First-principles data

With hybrid DFT (HSE06), we obtain for La substituting for Yb (LaYb) in Hg2Yb (P6/mmm) (substituted fraction x = 1/12) a density of states N(E) averaged over approximately EF ± 0.4 eV of 0.386 states/eV per atom.
Calculations on Cd substituting for Ag (CdAg) in AgPt2Sc (I4/mmm) (substituted fraction x = 1/8) with vdW-DF-C09 yield a density of states N(E) averaged over approximately EF ± 0.4 eV of 0.354 states/eV per atom.
With SOGGA, we obtain for a Co3MoW2(110) slab (Pmm2) (8.5 Å thick) (remark: doubtful: it includes the strain energy of another functional's geometry) a specific surface energy of 3.01 J/m².
Calculations on a β-lead dioxide(001) slab (P4_2/mnm) (5.1 Å thick) with DFT (r2SCAN) yield an IP of 6.61 eV.
With DFT-LDA, we obtain for the (0001) surface of Mn3Sn (P63/mmc) (8.5 Å film) a magnetic moment of 1.39 μB/atom.
With DFT (r2SCAN), we obtain for Zr3NbPd2 (P4/mmm) a mean atomic volume of 19.1 Å³ per atom.
With DFT (r2SCAN), we obtain for Zn substituting for Ga (site 2 of 3) in Y2RuNi3Ga4 (P-4m2) (1 in 16) a substitution energy of 0.61 eV.
Calculations on Sc6TaO12 (R-3) with DFT (r2SCAN) yield a heat of formation of -3.58 eV atom⁻¹.
With DFT (PBEsol), we obtain for In4Au4Ag5Ni3 (P-43m) a density of states N(E) averaged over approximately EF ± 0.4 eV of 0.403 states/eV per atom.
Calculations on a perovskite GaYO3(001) slab (Pnma) (10.5 Å thick) with GAM yield a computed energy band gap of 2.79 eV.
With r²SCAN+D3(BJ), we obtain for Bi substituting for Te (BiTe) in ordered In0.5Ga0.5S0.5Te0.5 (P-6m2) (substituted fraction x = 1/8) a lattice constant a of 3.922 Å, a cell parameter along the c axis of 16.95 Å, an avg. dopant–NN distance (3 neighbors) of 2.892 Å and a lattice volume change on a per-atom basis of -0.307 %.
Calculations on a CaSr4Ba(110) slab (P4/mmm) (13.3 Å thick) with r²SCAN+SOC yield a computed energy band gap of 0.00 eV.